First-principles data

RPBE//rev-vdW-DF2 gives CHCHC(CHC)CHCH(a) → CHCHC(CHC)CHC(a) + H(a) on the Ni(111) facet (remark: not checked against measurements) a ΔE_rxn (species adsorbed separately) of 0.02 eV. rev-vdW-DF2//r²SCAN+rVV10 gives the reaction O-H* + MoCl5 → O-MoCl4* + HCl at a full inhibitor layer of 1,3-diisopropylimidazol-2-ylidene (bound by IiPr + H* → C9H17N2*; 0.7 per nm²) on amorphous SiO2 surface with an OH density of 4.1 nm⁻² (1.45 nm² cell) (remark: not checked against measurements; one patch of a glass that a learned potential made; the slab has a lower form) a ΔEr for forming the adsorbed products from the non-interacting reactants of -1.16 eV and a ΔE_rxn (separated reactants → separated products) of -0.61 eV. RPBE//rev-vdW-DF2 predicts that scission of a ring bond in cyclo[C(CC)CCC(CH3)(O)CHCH]*, yielding CH3C(O)CHCHC(CC)CC*, on Ru(10-11) (remark: not checked against measurements) has a ΔE_rxn (species adsorbed separately) of -0.25 eV. HSE06-D3(BJ)//r²SCAN+rVV10 gives the reaction BH3(g) + H* → BH2* + H2(g) (exchange with a surface group; the two bonds swap partners) at a surface Si atom on H-covered Si0.75Ge0.25(001)-(2×1) under −1.0% epitaxial strain, commensurate with Si (2.36 nm² cell) (remark: not checked against measurements; one random arrangement of the alloy; other bonds change too) a ΔE_rxn from the separated reactants to the separated products of -0.15 eV. rev-vdW-DF2//r²SCAN+rVV10 predicts that the reaction GaCl2* → GaCl* + Cl* (decomposition of an adsorbed fragment; the group's Cl moves to a surface Si atom that is three or more bonds from its site, and its Ga atom bonds to a surface Si atom that is two bonds from its site) at the two atoms of one dimer (Si-GaCl2 and Si-Cl) on otherwise clean Si(001)-2×1 (2.36 nm² cell) (remark: not checked against measurements; the reference surface isn't in its lowest form) has a ΔEr to the product at the lowest-energy site found of -1.02 eV. rev-vdW-DF2//r²SCAN+rVV10 gives the reaction MoCl5 → MoCl4* + Cl* at a full inhibitor layer of aniline (bound by aniline + OH* → C6H6N* + H2O; 4.2 per nm²) on amorphous HfO2 surface with an OH density of 6.7 nm⁻² (1.19 nm² cell) (remark: not checked against measurements; a surface atom is drawn up, over an unknown barrier; one patch of a glass that a learned potential made) a ΔEr for forming the adsorbed products from the non-interacting reactants of 0.30 eV. r²SCAN+rVV10//rev-vdW-DF2 predicts that the reaction BH2I* → BH2* + I* on Mo(321) (remark: not checked against measurements) has a ΔE_rxn (species adsorbed separately) of -1.54 eV. HSE06-D3(BJ)//r²SCAN+rVV10 gives the reaction [C6H5S]* + Mo(CO)6 → [C6H5S]Mo(CO)5* + CO at a full inhibitor layer of benzenethiol (bound by PhSH + NH2* → C6H5S* + NH3; 3.4 per nm²) on amorphous Si3N4 with 4.3 NH2 and 4.3 NH per nm² (1.16 nm² cell) (remark: not checked against measurements; its edge-sharing tetrahedra may be unusually reactive; one patch of a glass that a learned potential made; the separated products may be too high; the slab has a lower form) a ΔE_rxn (separated reactants → separated products) of 1.68 eV. rev-vdW-DF2 predicts that SiH2I2* → SiH2I* + I* on the Si/Ti-terminated C54-TiSi2(131) surface (lattice parameters a < b < c) (remark: not checked against measurements; an adsorbate has partly split) has a ΔE_rxn (species adsorbed separately) of -1.09 eV. RPBE//rev-vdW-DF2 gives the reaction Ir(acac)3* → Ir(acac)2* + acac* on Al/Ir-terminated IrAl(110) (acac: acetylacetonate) (remark: this method puts whole depositions too far uphill) a ΔE_rxn (species adsorbed separately) of -0.85 eV. r²SCAN+rVV10//rev-vdW-DF2 gives the reaction Ru(tmm)(CO)2* → Ru(CO)2* + tmm* on Al-terminated RuAl(100) (tmm: trimethylenemethane) (remark: this method puts whole depositions too far uphill; a bond is so stretched that an adsorbate may be little more than its pieces) a ΔE_rxn (species adsorbed separately) of -0.16 eV. optB88-vdW//rev-vdW-DF2 gives the reaction Rh(Me-amd)(CO)* → Rh(Me-amd)* + CO* on Si-terminated MnP-type RhSi(011) (axes b < a < c) (Me-amd: N,N'-dimethylacetamidinate) (remark: this method puts whole depositions too far uphill) a ΔE_rxn (species adsorbed separately) of 0.54 eV.